Calculated properties

intermetallic PdAu3Sn6 in #156, (0001) plane strained biaxially by -2.4%, remaining dimensions unchanged by PBEsol (remark: doubtful: the average over energy may be far from the value at the Fermi level itself, and can even change the other way) => density of states within about 0.2 eV of the Fermi level 0.402 states/eV per atom
NiGeO2 in #1, external pressure of 2 GPa by HSE06 => calculated smallest direct gap 0.925 eV
Zr3Ni4 in I4/mmm by EAM (force field) (remark: doubtful: it relaxed to a cell whose proportions differ from the given one's by over 8%) => shear modulus (Hill average) 50.29 GPa, Young's modulus (Hill average) 133.5 GPa, elastic constant C11 163.1 GPa, elastic constant C12 115.0 GPa, elastic constant C13 107.2 GPa, elastic constant C33 176.6 GPa
Cu2GaAlS4 in I-4, -3% uniaxial strain along [110] by PBEsol => hole mass (harmonic mean over directions) 0.533 m_e, energy relative to the unstrained cell 5.413 meV/atom, uniaxial stress, positive in tension -3.084 GPa
C8H5ClN4 in #2, external pressure of 3 GPa by r2SCAN+D3(BJ) (remark: doubtful: two programs disagree under rVV10) => hole mass (harmonic mean over directions) 1.319 m_e
V3S2Te4 in #156, in the Nb3S2Te4 lattice by rev-vdW-DF2 => net moment 0.31 μB per atom
intermetallic Mn2Ag5Ga in #55 by PBEsol+DMFT (remark: not the ground state) => largest lasting moment of a d shell in the paramagnet 3.782 μB, largest instantaneous moment of a d shell 3.861 μB
Ga3Sc4BN8 in #156 by r2SCAN => volume 12.4 Å³ per atom
Cu3ScAl2Se6 in C2 by rVV10 => volume 22.7 Å³ per atom
intermetallic NiRhAl4 in #156 by r2SCAN => density 5.305 g/cm³, mean distance to the nearest neighbour 2.546 Å, lattice constant a 2.820 Å, lattice constant c 12.25 Å, mean distance from the Rh site to its 12 nearest neighbours 2.688 Å
Na4SrCSe in P-6m2 by PBEsol => energy of formation 0.10 eV per atom
intermetallic Cr3Au5 in #65 by PBEsol+DMFT (remark: not the ground state) => largest lasting moment of a d shell in the paramagnet 4.498 μB, largest instantaneous moment of a d shell 4.559 μB